r²SCAN predicts that chlorine at a substitutional site (Cl_{Mo}) in molybdenum (Mo) in Im-3m (108-site supercell) (remark: not checked against measurements) has an energetic preference for this site over interstitial Cl (any removed host atom referenced to the bulk) of 3.00 eV.